Compound, System, Theory, Remark, C_Q(¹¹⁵In) [MHz], EFG tensor asymmetry
amorphous InGaZnO4, "In atom (bonded to 5 O; 3.04 Å from the defect) at interstitial H (charge +1; as a hydroxyl; nearest metals Ga at 2.4 Å, In at 2.5 Å, In at 2.7 Å, In at 2.9 Å and In at 3.0 Å)", r2SCAN meta-GGA, "such values missed their lab check, which had only other elements; a learned potential made the glass; the sign means little, as η is near 1", -160, 0.99